Formula & System & Method & Remark & Transition-state level on the energy profile, with the gas-phase reactant as zero [eV] \\
\hline
reaction Mo(PhEt)2* → Mo(PhEt)* + PhEt* on Mo(110) precovered with 9.1 O per nm² & 1.75 nm² cell, PhEt: ethylbenzene & RPBE//rev-vdW-DF2 & the path may rise further; any barrier to entering the layer is left out; only an estimate, as no saddle converged & 1.78 \\
reaction Ru(CH2CHCH2)2(cod)* → Ru(CH2CHCH2)(cod)* + CH2CHCH2* on Ru(0001) precovered with 1.9 CH2CHCH2 per nm² & 1.59 nm² cell, cod: 1,5-cyclooctadiene & optB88-vdW//rev-vdW-DF2 & the same calculation in rev-vdW-DF2 missed its lab check on clean surfaces' barriers; the path may rise further; a lower path may have been missed; any barrier to entering the layer is left out; only an estimate, as no saddle converged & -0.83 \\
dissociation of adsorbed N2H4 into adsorbed NH2NH and H on NH-precovered Ir(211) (9.1 NH per nm²) & slab cell with a surface area of 1.09 nm² & rev-vdW-DF2 & this method missed its lab check on clean surfaces' barriers; the layer rearranges into a higher form than its reference, and a lower one may exist; any barrier to entering the layer is left out & 0.09 \\
reaction Rh(acac)(cod)* → Rh(cod)* + acac* on Rh(211) precovered with 1.1 acac per nm² & 1.78 nm² cell, acac: acetylacetonate, cod: 1,5-cyclooctadiene & RPBE//rev-vdW-DF2 & the barrier may be far too high, as the path may not begin at the reactant's lowest pose & 1.74 \\